{"compound": "Pd(111) deposited on Al2O3(0001) (corundum structure)", "method": "r²SCAN+rVV10", "remark": "this method failed a lab check: a work of adhesion's change between two substrates", "work of separation [J/m²]": 1.31, "work of adhesion (at most twice the metal's surface energy) [J/m²]": 1.31, "contact angle [degrees]": 108, "measured": "Pd on Al2O3: work of adhesion 0.477 J/m² (polycrystal, liquid metal)"}
{"compound": "Fm-3m PbS(100) on P63/mmc MoTe2(0001)", "method": "r²SCAN+rVV10", "work of separation [J/m²]": 0.40, "shortest distance across [Å]": 3.73, "interface dipole [eV]": -0.10}
{"compound": "Sn(100) deposited on Al-terminated V2AlC(0001) (211 MAX structure)", "method": "r²SCAN+rVV10", "work of separation [J/m²]": 1.73, "work of adhesion (at most twice the metal's surface energy) [J/m²]": 1.19, "contact angle [degrees]": 0, "spacing [Å]": 2.56}
{"compound": "AlAs(110) (F-43m) on top of AlGaAs2(112) (P-4m2) [zincblende (110)], fit 4", "method": "r²SCAN+rVV10", "work of separation [J/m²]": 1.02, "shortest distance across [Å]": 2.45, "interface dipole [eV]": -0.02}
{"compound": "AgAlO2(10-10) (P63/mmc) on top of AgScO2(0001) (R-3m)", "method": "r²SCAN+rVV10", "work of separation [J/m²]": 1.12, "shortest distance across [Å]": 2.08, "interface dipole [eV]": 0.76}
{"compound": "Ba2OTe(001) (P4/nmm) on top of Ar(100) (Fm-3m)", "method": "r²SCAN+rVV10", "work of separation [J/m²]": 0.14, "shortest distance across [Å]": 4.17, "interface dipole [eV]": 0.24}
{"compound": "LiZnN(110) (F-43m) on top of ZnTe(110) (F-43m)", "method": "r²SCAN+rVV10", "work of separation [J/m²]": 0.89, "shortest distance across [Å]": 1.93, "interface dipole [eV]": -1.07}
{"compound": "Bi2Te2S(0001) (R-3m) on top of MgAl2Se4(0001) (R-3m)", "method": "r²SCAN+rVV10", "work of separation [J/m²]": 0.20, "shortest distance across [Å]": 3.73, "interface dipole [eV]": 0.08}
{"compound": "La2O2S(01-11) (P-3m1) on top of SrHfO3(001) (Pnma)", "method": "r²SCAN+rVV10", "work of separation [J/m²]": 1.30, "shortest distance across [Å]": 2.03, "interface dipole [eV]": -0.79}
{"compound": "BeS(110) (F-43m) on top of MgAl2O4(110) (Fd-3m)", "method": "r²SCAN+rVV10", "work of separation [J/m²]": 1.37, "shortest distance across [Å]": 1.57, "interface dipole [eV]": 1.02}
{"compound": "Sn(100) deposited on CaWO4(001) (scheelite structure)", "method": "r²SCAN+rVV10", "remark": "this method failed a lab check: a work of adhesion's change between two substrates", "work of separation [J/m²]": 0.34, "work of adhesion (at most twice the metal's surface energy) [J/m²]": 0.34, "contact angle [degrees]": 115}
{"compound": "TaC(100) (Fm-3m) on top of HfO2(010) (Pbca)", "method": "r²SCAN+rVV10", "remark": "this method failed a lab check: work of separation", "work of separation [J/m²]": 1.89}